First-principles data

transition-state theory on optB88-vdW//r2SCAN+rVV10 predicts that the reaction Hf(NMe2)4 → HfC8H24N4(H)* (in which the surface's O-H bond parts, with what it took from the surface in brackets; Hf(NMe2)4 = tetrakis(dimethylamido)hafnium) at a full inhibitor layer of 3-hexyne (bound by hexyne + H* → C6H11*; 2.5 per nm²), less one molecule per cell, on amorphous HfO2 surface bearing 6.7 OH groups per nm² (in-plane cell area 1.19 nm², pressure of the gas 10 Pa) (remark: not checked against measurements; an unconfirmed saddle; one patch of a glass that a learned potential made; the product can fall back, so it assumes a further step that takes 1 s; with estimated vibrations) has a log10 of the site-normalized net reaction rate in s⁻¹ at 150 °C, with competing channels neglected of -1.3, a log10 of the site-normalized net reaction rate in s⁻¹ at 250 °C, with competing channels neglected of -4.9 and a log10 of the site-normalized net reaction rate in s⁻¹ at 350 °C, with competing channels neglected of -7.5.
transition-state theory on r2SCAN+rVV10 gives the reaction C4H10N* → C4H8 + NH2* at a full inhibitor layer of butylamine (bound by BuNH2 → C4H10N* + ½ H2; 5.9 per nm²) on clean molybdenum (110) surface (slab cell with a surface area of 1.54 nm²) (remark: this method missed its lab check on layers' densities and losses; a lower path may exist; the loss may only thin the layer; with estimated vibrations) a log10 of the site-normalized net reaction rate in s⁻¹ at 150 °C, with competing channels neglected of -6.6, a log10 of the site-normalized net reaction rate in s⁻¹ at 250 °C, with competing channels neglected of -2.1, a log10 of the site-normalized net reaction rate in s⁻¹ at 350 °C, with competing channels neglected of 0.9 and a log10 of the site-normalized net reaction rate in s⁻¹ at 450 °C, with competing channels neglected of 2.9.